Simulation summary

| Compound | Space group | Case | Theory | Remark | E$_f$ [eV] |
|---|---|---|---|---|---|
| LiMnBO3 | P-6 | neutral O vacancy (site 3 of 3), 36-atom cell, from the pure elements | r²SCAN+rVV10 | not the ground state | 6.4 |
| Ca3Cu2O5 | Immm | neutral Cu vacancy, 50-atom cell, from the pure elements | r²SCAN-L | doubtful: it includes the strain energy of another functional's geometry | 1.2 |
| MnFe14Co | Cmmm | neutral Fe vacancy (site 3 of 6), 32-atom cell, from the pure elements | r2SCAN meta-GGA | doubtful | 1.9 |
| rhombohedral Ag4 Ge1 Sb3 Te8 | R-3m | neutral antisite Ge on the Te sublattice (next to 3 Ag and 3 Sb), 32-atom supercell, referenced to the pure elements | PET-OMat-S (machine-learned potential) | - | 1.0 |
| W2TiSi2C5 | R3m | neutral Ti-on-W antisite (site 2 of 2), 40-atom cell, from the pure elements | MS-PBEl | doubtful: it includes the strain energy of another functional's geometry | -1.9 |
| triclinic ordered Sn$_{0.25}$Si$_{0.75}$ | P1 | neutral vacancy on the Si sublattice (site 5 of 6), 32-atom supercell, Si-rich conditions | SevenNet-0 (machine-learned potential) | - | 1.2 |
| In5N2PAs2 | Imm2 | neutral N vacancy, 30-atom cell, from the pure elements | GGA-PBEsol | - | 0.9 |
| monoclinic ordered Cd$_{0.125}$Hg$_{0.125}$Zn$_{0.75}$Te | Cm | neutral vacancy on the Te sublattice (site 2 of 8), 32-atom supercell, referenced to the pure elements | DFT-LDA | doubtful: it includes the strain energy of another functional's geometry | 3.3 |
| Sr2OsO6 | P-3 | neutral O vacancy, 27-atom cell, from the pure elements | GGA-PBEsol | - | 1.3 |
| tetragonal Bi3 Pd12 Zr1 | P4/mmm | neutral O interstitial, 32-atom supercell, referenced to the pure elements | r²SCAN+D3(BJ)-ATM | doubtful: it includes the strain energy of another functional's geometry | -1.2 |
| MgAuIn | P-62m | neutral Au vacancy (next to 3 In and 6 Mg), 27-atom cell, from the pure elements | PET-OMat-S (machine-learned potential) | - | 1.4 |
| rhombohedral Rh2 Sr3 Zn1 | R-3c | neutral native Sr interstitial, 24-atom supercell, referenced to the pure elements | GGA-PBEsol | - | 1.3 |
| trigonal Pt1 Se2 Te2 Zr1 | P-3m1 | neutral vacancy on the Te sublattice, 24-atom supercell, referenced to the pure elements | HSE06+D3(BJ) | doubtful: it includes the strain energy of another functional's geometry | 2.3 |
| monoclinic ordered CdS$_{0.4}$Se$_{0.6}$ | C2 | neutral antisite S on the Se sublattice (site 2 of 2), 40-atom supercell, referenced to the pure elements | vdW-DF2 | doubtful: it includes the strain energy of another functional's geometry | -0.5 |
| monoclinic Ge2 Si9 Sn1 | Cm | neutral F interstitial, 36-atom supercell, referenced to the pure elements | r²SCAN+SOC | doubtful: it includes the strain energy of another functional's geometry | -1.7 |
| Sc6Ag5Cu | Immm | neutral O interstitial, 24-atom cell, from the pure elements | MACE-MPA-0 (machine-learned potential) | - | -4.4 |